Simulation summary

W(110) (clean surface), isopropoxodimethylaluminium adsorbed on a full inhibitor layer of acetic acid (bound by AcOH → C2H3O2* + ½ H2; 7.4 per nm²), surface cell area 1.48 nm² by transition-state theory on optB88-vdW//r2SCAN+rVV10 (remark: not checked against measurements; with estimated vibrations) -> Arrhenius activation energy of molecular desorption at 250 °C 1.50 eV, log10 of the rate coefficient for molecular desorption in s⁻¹ at 150 °C 2.0, log10 of the rate coefficient for molecular desorption in s⁻¹ at 250 °C 5.4, log10 of the rate coefficient for molecular desorption in s⁻¹ at 350 °C 7.7
amorphous SiCN:H with a hydrogen content of 39 at.% (simulation cell Si36N22C28H54), reaction Si-CH3 + H2S → Si-SH + CH4 of one molecule with one Si-CH3 bond, scissile bond of 1.87 Å chosen to give a low-energy product, attacked Si center bearing 2 N and 2 C, departing C bearing 3 H and 1 Si, angled 109°, 110° and 114° from that bond by PBE0-D3(BJ) on r2SCAN+rVV10 geometries (remark: not checked against measurements; the glass is a bond-switching model) -> reactant complex energy with respect to the isolated molecule and the empty glass -0.30 eV
NiHg4 in Im-3m, r2SCAN structure by PBEsol + Boltzmann transport with a constant mean free path (remark: the same calculation in r2SCAN missed its lab check) -> ordinary RH at 295 K (low-field limit, negative if electron-like) 6.68 ×10⁻¹⁰ m³/C
CH3CHO* ⟶ CH3CO* + H* at the Si-terminated (011) facet of IrSi (lattice constants b < a < c) by RPBE//rev-vdW-DF2 -> reaction barrier measured from the adsorbed reactant 0.60 eV, apparent activation energy relative to the gas-phase reactant -0.19 eV
rhombohedral indium gallium zinc oxide in R3m, No. 160, Hf substitutional on Ga, ordered model, q = +1 by DFT (PBEsol) (remark: its small supercell probably lowers the symmetry) -> Hf–O distance to the 3 nearest O neighbors 1.97 Å, harmonic hafnium–oxygen stretch constant for the 3 closest oxygen atoms 15.7 eV/Å², d(Hf–O) for the 4th–5th nearest O atoms 2.05 Å, bond-stretching force constant k between Hf and its 4th through 5th closest O atoms 7.8 eV/Å²
amorphous phase of In-Ga-Zn-O with 4:2:3 cation stoichiometry, In atom (bonded to 5 O; to 6 O without the defect; 2.34 Å from the defect) at an O vacancy (charge +2; the missing O was bonded to 2 In and 1 Ga; nearest metals In at 2.3 Å, In at 2.3 Å, Ga at 2.4 Å, Zn at 2.6 Å and Zn at 3.4 Å) by HSE06 on r2SCAN geometries (remark: such values missed their lab check, which had only other elements; a learned potential made the glass) -> nuclear quadrupole interaction constant C_Q(¹¹⁵In) 261 MHz
bare CoSi2(111), ending in a Si-Co-Si trilayer, surface Co atom (bonded to 7 Si, and to C of the adsorbate; 0.2 Å below the adsorbate-free surface's top heavy atom; one of 2 alike) beside reacted Co2(CO)8 (split into 2 × C4CoO4 (on Co and Si)), coverage 0.91 per nm² by r2SCAN ΔSCF on r2SCAN+rVV10 geometries (remark: its lab check passed, but had no case like this; other products may be lower) -> Co 2p3/2 core-level shift with respect to the substrate line 0.35 eV, Co 2p3/2 BE shift from the substrate line (initial-state part only) 0.50 eV, final-state contribution to the Co 2p3/2 core-level shift relative to the substrate peak -0.15 eV
GaN:Sc (66.7 cat%), layered hexagonal structure with the layers fixed flat, relaxed lattice parameters and positions (zero stress), one Sc32Ga16N48 SQS, no configurational averaging by HSE06 on r2SCAN+rVV10 geometries (remark: not checked against measurements) -> VBO vs. wurtzite phase, anion-site alignment 0.13 eV, CBM relative to wurtzite CBM (aligned at the anions) -0.12 eV
N on O's site in amorphous In-Ga-Zn oxide (In:Ga:Zn = 1:4:1), at an O site originally bonded to Ga at 1.81 Å, Ga at 1.93 Å, Ga at 1.94 Å, Fermi level at the conduction band minimum, against ½N2 and ½O2 by HSE06 hybrid DFT (remark: a learned potential made the glass; not checked against measurements, and a related check on crystals missed; a single hole may be bound too weakly; one site in one model) -> formation energy of the defect in the 0 charge state 4.67 eV
gas-phase dissociative ionization e⁻ + SnH2Et2 → SnH2Et + C2H5⁺ + 2 e⁻ by B2GP-PLYP-D3(BJ)//ωB97X-D3(BJ) (remark: not checked against measurements) -> thermochemical onset at 0 K 10.79 eV
amorphous In-Ga oxide (In:Ga = 1:1), O atom (bonded to 3 In and 1 Ga; 2.94 Å from the defect) at an O vacancy holding one H (charge -1; as H on metal; the missing O was bonded to 1 In and 2 Ga; nearest metals Ga at 1.9 Å, Ga at 2.0 Å, In at 2.2 Å, In at 3.1 Å and Ga at 3.2 Å) by r2SCAN meta-GGA (remark: such values missed their lab check; a learned potential made the glass; it may ionize in a larger cell; metals trap two of the electrons, and in HSE06 such forms are almost never as stable as charge +1) -> ¹⁷O quadrupole coupling constant (C_Q) 2.14 MHz, electric-field-gradient (EFG) asymmetry η 0.56
amorphous phase of In-Ga-Zn-O with 3:1:1 cation stoichiometry, O atom (bonded to 1 In and 2 Ga; 3.75 Å from the defect) at an O vacancy holding one H (charge +1; as H on metal; the missing O was bonded to 2 In and 1 Zn; nearest metals In at 1.8 Å, Zn at 1.9 Å, In at 2.1 Å, In at 3.3 Å and Zn at 3.4 Å) by LAK on r2SCAN geometries (remark: such values missed their lab check; a learned potential made the glass; includes a lasting rearrangement of the glass) -> ¹⁷O quadrupole coupling constant (C_Q) 2.85 MHz
Cu solute at the Σ19(116)[1-10] symmetric tilt GB in bcc Mo, solute in place of Mo, solute density per area 3.27 nm⁻² by LAK + Landauer transport (remark: the same calculation in r2SCAN missed its lab check on pure metals' clean boundaries; may not be converged) -> excess specific resistance relative to the clean boundary -0.126 fΩ m², RA product 0.771 fΩ m², ⟨R⟩, average electron reflection probability 47.9 %, area-normalized Landauer conductance 0.6219 ×10¹⁵ S/m²
solid Co(tBu-dad)2, crystallizing as discrete molecules in P212121, with Z = 4 for the primitive cell by r2SCAN-D4//rev-vdW-DF2 (remark: the same calculation in rev-vdW-DF2 missed its lab check on differences between like compounds) -> electronic energy change on sublimation (no vibrational terms) 109.8 kJ mol⁻¹, enthalpy of sublimation at 298 K, estimated as the static sublimation energy minus 2RT 104.8 kJ mol⁻¹, change in D4 dispersion energy on sublimation (static, gas minus crystal) 80.8 kJ mol⁻¹
alpha-NbPd3 by PBEsol + Boltzmann transport with electron-phonon scattering (remark: the same calculation in r2SCAN missed its lab check on Hall coefficients for a constant mean free path) -> ordinary Hall coefficient for B ∥ a and ωcτ ≪ 1 at 295 K (RH < 0 for electrons) 3.49 ×10⁻¹⁰ m³/C, low-field ordinary Hall coefficient RH at 295 K for B ∥ c 4.28 ×10⁻¹⁰ m³/C, orientationally averaged weak-field ordinary Hall coefficient at 295 K 3.75 ×10⁻¹⁰ m³/C, μ_Hall (295 K, e-ph scattering only, from direction-averaged quantities) 30 cm²/Vs
4H-silicon carbide, Ge_i diffusion, path: the lowest for long-range travel within one plane, charge +2 by HSE06 hybrid DFT (remark: a rival form or path lies close; not checked against measurements) -> minimum eigenvalue of ΔPij = Pij(saddle) − ⟨Pij(ground state)⟩, averaged over orientations, P being the elastic dipole tensor (positive for expansion) -3.5 eV, middle principal value of the elastic dipole difference between the transition state and the orientational average of the ground state, positive for expansion -0.1 eV, max. principal value of the migration dipole tensor, transition state minus orientational average of the ground state (> 0 for expansion) 10.6 eV
HfO2/SiO2 on Si0.75Ge0.25(001) strained to Si, O atom (bonded to 2 Si at 1.61 to 1.63 Å with an angle of 147°; 2.6 Å into the amorphous SiO2 from the Si0.75Ge0.25/SiO2 interface at the channel's lower face) in a stack by PBEsol ΔSCF on HSE06 geometries (remark: atoms' shifts narrowly missed their lab check; one small model of the interface; the alloy is an ordered stand-in) -> O 1s binding energy shift with respect to the average peak position within the amorphous SiO2 on the upper surface of the channel 0.00 eV, initial-state (IS) core-level shift ΔEIS of O 1s, with the mean binding energy inside the amorphous SiO2 on the channel's top face taken as zero 0.05 eV, screening contribution to the O 1s binding-energy shift, referenced to the average inside the amorphous SiO2 on top of the channel -0.05 eV
dissociation of adsorbed CHOH into adsorbed CH and OH on the Si-terminated (112) surface of tetragonal WSi2 by harmonic transition-state theory on RPBE//rev-vdW-DF2 (remark: the surface itself rearranges) -> log10 of the forward rate constant in s⁻¹ at 200 °C 5.8, log10 of the forward rate constant in s⁻¹ at 300 °C 7.0, log10 of the forward rate constant in s⁻¹ at 400 °C 7.9, 300 °C reverse rate constant per site at unit coverages, log10(k/s⁻¹) -10.4
I-loss channel forming GeHI2⁻ in DEA to gaseous GeHI3 by PBE0-D3(BJ)//ωB97X-D3(BJ) (remark: not checked against measurements) -> thermochemical onset at 0 K -0.61 eV
gas-phase reaction SeCl(NMe2) → SeCl + NMe2 by ωB97M-V//PBE0-D3(BJ) (remark: not checked against measurements) -> bond dissociation enthalpy at 298 K 225.2 kJ mol⁻¹, ΔGr at 298 K and 1 bar 175 kJ mol⁻¹, ΔGr at 500 K and 1 bar 141 kJ mol⁻¹, ΔGr at 700 K and 1 bar 107 kJ mol⁻¹
CH3CCH* ⟶ CH3CC* + H* at the Si-terminated (011) facet of PtSi (lattice constants b < a < c) by harmonic transition-state theory on RPBE//rev-vdW-DF2 -> log10 of the forward rate constant in s⁻¹ at 200 °C -3.5, log10 of the forward rate constant in s⁻¹ at 300 °C -0.3, log10 of the forward rate constant in s⁻¹ at 400 °C 1.9, 300 °C reverse rate constant per site at unit coverages, log10(k/s⁻¹) 0.0, log10 of the reactive sticking coefficient at 300 °C -3.4
the reaction Ta(N(CH3)2)3(NH3)* → Ta(HN(CH3)2)(N(CH3)2)2(NH2)* on N-terminated ε-TaN(10-11) by rev-vdW-DF2 (remark: this method puts whole depositions too far uphill) -> surface reaction energy ΔE, each adsorbate in its own cell -0.28 eV
gas-phase dissociative ionization e⁻ + BH2(iPr) → BH2⁺ + iPr + 2 e⁻ by CCSD(T)//ωB97X-D3(BJ) (remark: not checked against measurements) -> thermochemical onset at 0 K 12.39 eV
extra H atom at an interstitial site near the amorphous Al2O3/amorphous SiO2 interface, d = 3.6 Å from interface 2 into a-SiO2, bonding: 1 O (q = +1), 1 Si (q = -1) by r2SCAN meta-GGA (remark: one site in one model; shallow levels aren't counted) -> preferred charge state for a Fermi level at the valence band top of amorphous Al2O3 1 e, q(EF = E_CBM), a-Al2O3 -1 e